| Compound | Symmetry | Case | Theory | Remark | Result | expt. |
|---|---|---|---|---|---|---|
| Ga2Sc6O | #225 | neutral O vacancy, 36-atom simulation cell | HISS | - | density of states within about 0.4 eV of the Fermi level 0.848 states/eV per atom | - |
| CoBaTe2O8(100) slab | #12 | 12.7 Å thick film | r²SCAN+rVV10 | - | electron affinity 4.99 eV | - |
| TcCs2Br6 | #225 | - | r2SCAN meta-GGA | doubtful: the average over energy may be far from the value at the Fermi level itself, and can even change the other way | density of states within about 0.2 eV of the Fermi level 1.527 states/eV per atom | - |
| IrSrSi | #129 | - | HSE06 hybrid DFT | - | calculated band gap 0.00 eV | - |
| InGaS3 | Cmc21 | sheet, 1 layer | MACE-MPA-0+D3(BJ) (machine-learned potential) | - | cleavage energy 0.34 J/m2 | - |
| NbWSi2P2 | #99 | - | r²SCAN+SOC | - | density of states within about 0.4 eV of the Fermi level 0.284 states/eV per atom | - |
| Ag2Cr2SbS6(010) slab | #12 | 16.1 Å thick film | DFT (PBEsol) | - | surface energy 0.55 J/m2 | - |
| AuPd2Pt9 | #123 | - | HISS | - | density of states within about 0.4 eV of the Fermi level 0.887 states/eV per atom | - |
| Mo5Ta4Ti(110) slab | #123 | 6.8 Å thick film | HISS | doubtful: it includes the strain energy of another functional's geometry | surface energy 3.03 J/m2 | - |
| SnS2 | R-3m | - | HSE06 hybrid DFT | - | calculated widest gap near the Fermi level 2.258 eV; calculated gap between filled and empty levels 2.258 eV | SnS2 (P-3m1): band gap 2.28 eV (single crystal, p-type, halogen-free vapor transport, 5% excess sulfur) |
| RbGeO6I | #149 | neutral O vacancy, 27-atom simulation cell | DD-r²SCANH | - | calculated widest gap near the Fermi level 5.351 eV; calculated gap between filled and empty levels 5.351 eV | - |
| Mo10Ta(100) slab | #12 | 5.6 Å thick film | r²SCAN+SOC | - | work function 3.68 eV | - |